Calculated properties

According to PBEsol energies in the five-frequency model, copper containing trace antimony at 300 °C under an applied +0.4 GPa (remark: positive pressure is hydrostatic tension) has a Q (impurity diffusion) of 1.71 eV.